Calculated properties

formula	symmetry	functional	remark	density [g cm⁻³]
SbTeSe3	P21/m	r2SCAN+rVV10	-	5.09
Ba2Cu5Si4	C2/m	r2SCAN	elastically unstable	5.42